First-principles data

According to RPBE on rescaled r²SCAN geometries, (0001) cleavage through a layer of substitutional Sn on Ru sites in elemental ruthenium (space group P6₃/mmc) (3.95 Sn atoms/nm² (1 per 4 primitive surface cells), charge-neutral supercell, cleaved between atomic layers 2.13 Å apart) (remark: not checked against measurements) has a change in the rigid work of separation per Sn atom (from the pure crystal's) of -1.73 eV, a peak traction (in rigid separation, estimated at r2SCAN's peak opening) of 28.7 GPa and a relative change in the peak traction (from the pure crystal's, estimated at r2SCAN's peak opening) of -17.7 %.